Simulation summary

1. an Al vacancy near the interface of pseudomorphic Al0.5Ga0.5N on GaN(0001), 1.0 Å into the Al0.5Ga0.5N from interface 2, the N face, (000-1), of GaN against Al0.5Ga0.5N, at a site bonded to 4 N: r2SCAN meta-GGA (remark: one site in one model; the same calculation in HSE06 missed its lab check) transition level above valence band of GaN (0/-1) 0.84 eV, transition level above valence band of GaN (-1/-2) 1.28 eV, transition level above valence band of GaN (-2/-3) 1.61 eV
2. N vacancy with added O near the SiO2/GaN(1-100) interface, 0.5 angstroms inside the GaN from interface 1: r2SCAN meta-GGA (remark: one site in one model; a metastable level in HSE06; the same calculation in HSE06 missed its lab check) transition level above valence band of GaN (0/-1) 2.16 eV